Computed values

* PbGe3O8 in P2: DFT-r2SCAN G_VRH 98.37 GPa, Young's modulus (Voigt–Reuss–Hill average) 257.1 GPa, ΔE_mix vs. Pbcn PbO2 and Pbcn GeO2 58.77 meV/atom, Voigt-Reuss-Hill Poisson ratio ν_VRH 0.307, aggregate compressional wave velocity V_P 6.870 km/s, transverse elastic wave velocity in the polycrystal 3.628 km/s
* V2Sr3O8 in R-3m: DFT-PBEsol G_VRH 36.33 GPa, Young's modulus (Voigt–Reuss–Hill average) 96.05 GPa, c11 122.8 GPa, c12 53.19 GPa, c13 69.53 GPa, c33 215.1 GPa
* Ga3Sr3Si2SbO14 in P321: DFT-PBEsol G_VRH 45.81 GPa, Young's modulus (Voigt–Reuss–Hill average) 120.1 GPa, c11 152.1 GPa, c12 73.97 GPa
* Cd4S2TeSe in I-4: Stillinger-Weber (force field) G_VRH 31.74 GPa, Young's modulus (Voigt–Reuss–Hill average) 79.63 GPa, maximum zone-centre vibrational frequency of the computational cell 360.6 cm^-1, ΔE_mix vs. I-42d Cd2SSe and I-42d Cd2STe 6.417 meV/atom, Voigt-Reuss-Hill Poisson ratio ν_VRH 0.254, aggregate compressional wave velocity V_P 4.221 km/s
* AgCuLi3O4 in Cm: MACE-MPA-0 (machine-learned potential) G_VRH 34.89 GPa, Young's modulus (Voigt–Reuss–Hill average) 88.67 GPa, maximum zone-centre vibrational frequency of the computational cell 576.5 cm^-1, Voigt-Reuss-Hill Poisson ratio ν_VRH 0.271, aggregate compressional wave velocity V_P 5.078 km/s, transverse elastic wave velocity in the polycrystal 2.848 km/s
* Sc5Y2N7 in C2/m: DFT-PBEsol G_VRH 147.3 GPa, Young's modulus (Voigt–Reuss–Hill average) 353.0 GPa, Voigt-Reuss-Hill Poisson ratio ν_VRH 0.198, aggregate compressional wave velocity V_P 8.928 km/s, transverse elastic wave velocity in the polycrystal 5.478 km/s, Debye temperature derived from elastic moduli 784.2 K
* Cd4HgSeTe4 in Cm: MACE-MPA-0 (machine-learned potential) G_VRH 12.86 GPa, Young's modulus (Voigt–Reuss–Hill average) 34.32 GPa, Voigt-Reuss-Hill Poisson ratio ν_VRH 0.335, aggregate compressional wave velocity V_P 2.983 km/s, transverse elastic wave velocity in the polycrystal 1.487 km/s, Debye temperature derived from elastic moduli 151.3 K
* Ru4ScZr5Mg2 in I4/mmm: PET-MAD-S 1.6 (machine-learned potential) G_VRH 44.24 GPa, Young's modulus (Voigt–Reuss–Hill average) 114.6 GPa, maximum zone-centre vibrational frequency of the computational cell 265.4 cm^-1, ΔE_mix vs. P4/mmm MgSc3Ru2 and P4/mmm MgZr3Ru2 -6.915 meV/atom, Voigt-Reuss-Hill Poisson ratio ν_VRH 0.295, aggregate compressional wave velocity V_P 4.680 km/s
* Mg6STe5 in C2/m: DFT-r2SCAN G_VRH 35.79 GPa, Young's modulus (Voigt–Reuss–Hill average) 87.69 GPa, Voigt-Reuss-Hill Poisson ratio ν_VRH 0.225, aggregate compressional wave velocity V_P 4.704 km/s, transverse elastic wave velocity in the polycrystal 2.802 km/s, Debye temperature derived from elastic moduli 316.8 K
* Mg3ZrCu4 in R-3m: EAM (force field) G_VRH 24.95 GPa, Young's modulus (Voigt–Reuss–Hill average) 68.22 GPa, c11 133.2 GPa, c12 69.75 GPa, c13 51.16 GPa, c33 160.0 GPa
* ordered Ti5Ta0.5Nb0.5Sb2 in I-42m: PET-MAD-S 1.6 (machine-learned potential) G_VRH 45.41 GPa, Young's modulus (Voigt–Reuss–Hill average) 121.1 GPa, maximum zone-centre vibrational frequency of the computational cell 305.5 cm^-1, ΔE_mix vs. P-4m2 Ti5TaSb2 and P-4m2 Ti5NbSb2 -0.464 meV/atom, Voigt-Reuss-Hill Poisson ratio ν_VRH 0.334, aggregate compressional wave velocity V_P 4.999 km/s
* ordered In0.4Ga0.6As0.6Sb0.4 in Imm2: PET-OMat-S+D3(BJ) (machine-learned potential) G_VRH 27.14 GPa, Young's modulus (Voigt–Reuss–Hill average) 69.68 GPa, Voigt-Reuss-Hill Poisson ratio ν_VRH 0.284, Vickers hardness predicted by an empirical model 4.097 GPa, aggregate compressional wave velocity V_P 4.048 km/s, transverse elastic wave velocity in the polycrystal 2.224 km/s
* V7TiO16 in P1: MACE-MPA-0 (machine-learned potential) G_VRH 61.73 GPa, Young's modulus (Voigt–Reuss–Hill average) 164.7 GPa, maximum zone-centre vibrational frequency of the computational cell 733.9 cm^-1, ΔE_mix vs. Pbca TiO2 and Pbca VO2 2.572 meV/atom, Voigt-Reuss-Hill Poisson ratio ν_VRH 0.334, aggregate compressional wave velocity V_P 7.674 km/s
* Hg2CdTe3 in Cmc2_1: DFT-PBEsol G_VRH 13.52 GPa, Young's modulus (Voigt–Reuss–Hill average) 36.58 GPa, maximum zone-centre vibrational frequency of the computational cell 149.4 cm^-1, ΔE_mix vs. P63mc CdTe and P63mc HgTe 3.597 meV/atom, Voigt-Reuss-Hill Poisson ratio ν_VRH 0.353, aggregate compressional wave velocity V_P 2.875 km/s
* BiPd12Sc2Sb in I4/mmm: MACE-MPA-0 (machine-learned potential) G_VRH 51.20 GPa, Young's modulus (Voigt–Reuss–Hill average) 137.2 GPa, maximum zone-centre vibrational frequency of the computational cell 204.4 cm^-1, ΔE_mix vs. P4/mmm ScPd6Sb and P4/mmm ScPd6Bi 0.657 meV/atom, Voigt-Reuss-Hill Poisson ratio ν_VRH 0.340, aggregate compressional wave velocity V_P 4.478 km/s
* As2O3 in C2: rev-vdW-DF2 G_VRH 5.83 GPa, Young's modulus (Voigt–Reuss–Hill average) 15.58 GPa, Voigt-Reuss-Hill Poisson ratio ν_VRH 0.336 [observed: As2O3 (amorphous): shear modulus = 4.5 GPa, Young's modulus = 11.9 GPa, Poisson's ratio = 0.32]
* Cu3Ag2Pt in Pmmm: SevenNet-0 (machine-learned potential) G_VRH 20.15 GPa, Young's modulus (Voigt–Reuss–Hill average) 57.07 GPa, Voigt-Reuss-Hill Poisson ratio ν_VRH 0.416, aggregate compressional wave velocity V_P 3.517 km/s, transverse elastic wave velocity in the polycrystal 1.332 km/s, Debye temperature derived from elastic moduli 183.9 K
* MgCaS2 in Cmcm: PET-OMat-S (machine-learned potential) (remark: doubtful: the cell is unstable against strain in DFT) G_VRH 19.90 GPa, Young's modulus (Voigt–Reuss–Hill average) 53.05 GPa, Voigt-Reuss-Hill Poisson ratio ν_VRH 0.333, aggregate compressional wave velocity V_P 5.805 km/s, transverse elastic wave velocity in the polycrystal 2.904 km/s, Debye temperature derived from elastic moduli 343.0 K
* Mg2GeSiAs4 in I-4: DFT-r2SCAN G_VRH 30.69 GPa, Young's modulus (Voigt–Reuss–Hill average) 79.20 GPa, c11 99.21 GPa, c12 44.95 GPa, c13 51.55 GPa, c33 75.50 GPa
* CoAsO4 in Imma: PET-OMat-S (machine-learned potential) G_VRH 69.53 GPa, Young's modulus (Voigt–Reuss–Hill average) 171.7 GPa, Voigt-Reuss-Hill Poisson ratio ν_VRH 0.235, aggregate compressional wave velocity V_P 6.288 km/s, transverse elastic wave velocity in the polycrystal 3.702 km/s, Debye temperature derived from elastic moduli 552.7 K
* In2Cu2Hf2Se5S in Pm: PET-OMat-S (machine-learned potential) G_VRH 19.01 GPa, Young's modulus (Voigt–Reuss–Hill average) 48.57 GPa, maximum zone-centre vibrational frequency of the computational cell 291.9 cm^-1, ΔE_mix vs. P21/m InCuHfSe3 and P21/m InCuHfS3 1.435 meV/atom, Voigt-Reuss-Hill Poisson ratio ν_VRH 0.278, aggregate compressional wave velocity V_P 3.091 km/s
* La2Zn2SiGe in C2221: MACE-MPA-0 (machine-learned potential) G_VRH 48.33 GPa, Young's modulus (Voigt–Reuss–Hill average) 117.3 GPa, maximum zone-centre vibrational frequency of the computational cell 314.6 cm^-1, ΔE_mix vs. I-4m2 LaZnSi and I-4m2 LaZnGe 2.798 meV/atom, Voigt-Reuss-Hill Poisson ratio ν_VRH 0.214, aggregate compressional wave velocity V_P 4.651 km/s
* ordered NiNb2S4Te0.5Se1.5 in P1: rVV10 G_VRH 20.05 GPa, Young's modulus (Voigt–Reuss–Hill average) 51.77 GPa, maximum zone-centre vibrational frequency of the computational cell 364.7 cm^-1, ΔE_mix vs. C2/m NiNb2S4Se2 and C2/m NiNb2S4Te2 0.517 meV/atom, Voigt-Reuss-Hill Poisson ratio ν_VRH 0.291
* NiTa3Zr3Ge2 in P-62m: PET-OMat-S (machine-learned potential) G_VRH 71.41 GPa, Young's modulus (Voigt–Reuss–Hill average) 185.6 GPa, c11 254.0 GPa, c12 99.88 GPa, c13 114.1 GPa, c33 225.2 GPa